Computed values

## Ag_6 cluster on monolayer WSe₂, adsorption only, no surface reaction
HSE06+D3(BJ)//r²SCAN+rVV10 results
remark: the same calculation in r2SCAN+rVV10 missed its lab check; the flat form isn't level
energy of the heaped or upright form less the flat-lying form: -0.17 eV

## InGaZnO₄ in a low-density amorphous state at 4.75 g/cm³, In atom (neighbours O at 2.07, 2.09, 2.09, 2.11 and 2.26 Å; nearest metal Ga at 3.34 Å; 2.65 Å from the defect) at interstitial H (charge +1; as a hydroxyl; nearest metals In at 2.5 Å, In at 2.5 Å, Zn at 2.6 Å, In at 2.7 Å and In at 2.7 Å)
DFT (r2SCAN) results
remark: such values missed their lab check, which had only other elements; a learned potential made the glass
¹¹⁵In NQCC (C_Q): 227 MHz
EFG asymmetry parameter η: 0.47

## amorphous In₂O₃ (a-In₂O₃), O atom (bonded to 4 In; 2.96 Å from the defect) at interstitial H (charge -1; as a hydroxyl; nearest metals In at 2.7 Å, In at 2.7 Å, In at 2.8 Å, In at 3.0 Å and In at 3.1 Å)
LAK on r²SCAN geometries results
remark: such values missed their lab check; a learned potential made the glass; it may ionize in a larger cell; metals trap two of the electrons, and in HSE06 such forms are almost never as stable as charge +1
¹⁷O QCC (C_Q): 1.43 MHz

## hydroxylated monoclinic ZrO₂(001) with 7.5 bridging OH/nm², reaction O-H* + AlMe2(OiPr) → O-AlMe(OiPr)* + CH4 (first ligand exchange), periodic surface cell, 1.07 nm²
r²SCAN+rVV10 results
remark: this method missed its lab check on barriers
activation energy from the adsorbed state: 0.72 eV
energy of the transition state above the separated reactants: -2.00 eV
reverse activation energy from the adsorbed products: 0.91 eV

## gas-phase reaction RhCp(cod) + NH3 → Rh(NH2)(cod) + CpH, cod: 1,5-cyclooctadiene
PBE0-D3(BJ) results
remark: not checked against measurements; the saddle lies below the separated products; the barrier from the reactants' complex may be much higher
one-step activation enthalpy at 298 K relative to the separated reactants: 145.7 kJ/mol
entropy of the transition state relative to the separated reactants at 298 K and 1 bar, single step: -154 J/(mol K)

## 3C-SiC (F-43m), Ga on C's site, charge +2, 3 unpaired electrons, no free-carrier scattering
PBEsol (partly with r²SCAN force constants) + T-matrix and Boltzmann transport results
remark: the same calculation in r2SCAN missed its lab check on dopants that give free carriers; the defect's scattering is probably a little low; leaves out scattering by the defect's spin or reorientation; may not be converged in the phonon mesh; from a small supercell, whose images affect the defect strongly
critical defect concentration for a 10% drop in κ_L at 300 K: 2.1e+18 cm^-3
critical defect concentration for a 50% drop in κ_L at 300 K: 5.1e+19 cm^-3

## Ni-Al compound NiAl (Pm3̄m), free-standing (100) slab, 0.43 nm thick,, 3-atomic-layer slab, Al termination on both surfaces, 300 K, current ∥ [011]
PBEsol on rescaled r²SCAN geometries results
remark: not checked against measurements
width-normalized ballistic conductance: 8.41 G₀/nm
ballistic conductance per unit cross-sectional area: 1.52 ×10¹⁵ S/m²
conductance per unit cross section relative to bulk in the ballistic limit: 1.47
σ/σ_bulk in the constant relaxation time approximation with τ = τ_bulk: 1.46

## gas-phase proton-transfer reaction B(CH₃)₃ + HCOOH → B(CH₃)₂(OCHO) + CH₄
transition-state theory with Eckart tunneling on ωB97M-V//ωB97X-D3(BJ) results
remark: this method missed its lab check on rates
log10 of the high-pressure-limit rate constant (cm³ molecule⁻¹ s⁻¹) at 100 °C: -20.8
log10 of the high-pressure-limit rate constant (cm³ molecule⁻¹ s⁻¹) at 200 °C: -19.7
log10 of the high-pressure-limit rate constant (cm³ molecule⁻¹ s⁻¹) at 300 °C: -18.9
log10 of the high-pressure-limit rate constant (cm³ molecule⁻¹ s⁻¹) at 400 °C: -18.3